{"formula": "monoclinic HfTiV₂Si₈", "sg": "Cm, #8", "xc": "PET-OMat-S (machine-learned potential)", "average volume per atom [Å³/atom]": 14.3}